compound, space group, case, theory, result
MgCdSSe, "Pmm2, #25", "+1.6% biaxial strain in the (010) plane, other dimensions held", GGA-PBEsol, "energy relative to the unstrained cell 4.378 meV/atom; mean in-plane stress, positive in tension 1.844 GPa"
NbS, P-6m2, +1% biaxial strain in the (10-10) plane, GGA-PBEsol, lowest optical phonon at the zone centre (negative if imaginary) 353.4 cm⁻¹